Task: estimate the HISS result for Y4BNS2 (P2/m).
Answer: cell volume per atom 19 Å³/atom

Task: estimate the r2SCAN+D4 result for Bi3O4Cl (P4/mmm).
Answer: static dielectric constant 36

Q: What does r2SCAN give for Mg2Be2STe3 (Pmm2)?
A: The electron band mass is 0.38 m_0.

Q: What does r2SCAN give for Cr2Sr2OSe2F2 (I4/mmm) (at 12 GPa)?
A: The lattice parameter a is 4.041 angstrom, the density ρ is 5.899 g cm⁻³, the mean nearest-neighbor separation is 2.336 angstrom and the mean distance d_avg of the 2 nearest atoms from the Cr site is 2.021 angstrom.

Task: estimate the PET-OMAD-S (machine-learned potential) result for Zr6PtAl2 (P-62m).
Answer: E_form -0.5 eV atom⁻¹

Q: What does HISS give for VTa5 (Cmmm) (+2.25% biaxial strain in the (010) plane, other dimensions held)?
A: The calculated E_gap is 0.0 eV.

As measured, BiSeBr (Pnma) has a density of 6.94 g/cm³ (298 K, X-ray).
Q: What does HSE06+D3 give for BiSeBr (P6_3mc)?
A: The lattice parameter a is 4.134 angstrom, the c-axis lattice parameter is 13.11 angstrom, the density ρ is 6.296 g cm⁻³ and the mean nearest-neighbor separation is 2.905 angstrom.

Task: estimate the r2SCAN result for Au2Pt4Cd5Mg (I4/mmm).
Answer: density ρ 14.04 g cm⁻³, mean nearest-neighbor separation 2.841 angstrom, lattice parameter a 4.230 angstrom, c-axis lattice parameter 23.26 angstrom, average distance between Mg and its 12 nearest neighbours 2.864 angstrom and average distance between Cd and its 12 nearest neighbours 2.920 angstrom

Task: estimate the HISS result for AsTe2 (C2/m) (+1.5% shear strain between [001] and [010]).
Answer: calculated E_gap 0.0 eV

Task: estimate the PBEsol result for NiMn3N (P-4m2).
Answer: density ρ 7.578 g cm⁻³, mean nearest-neighbor separation 2.004 angstrom, lattice parameter a 3.743 angstrom, c-axis lattice parameter 7.431 angstrom and mean distance d_avg of the 12 nearest atoms from the Ni site 2.641 angstrom

Task: estimate the r2SCAN result for PbCs2BrI3 (Immm).
Answer: wavenumber of the lowest-lying optical phonon at the Brillouin zone centre (negative if imaginary) 13.60 cm-1, average high-frequency dielectric constant 3.741 and long-wavelength index of refraction (isotropic average) 1.934

Q: What does PBEsol+SOC give for PbIn (P4/mmm)?
A: The D(E) averaged from about 0.2 eV below to about 0.2 eV above E_F is 0.525 states/eV per atom and the mean carrier speed at the Fermi energy is 10.99 10⁵ m/s.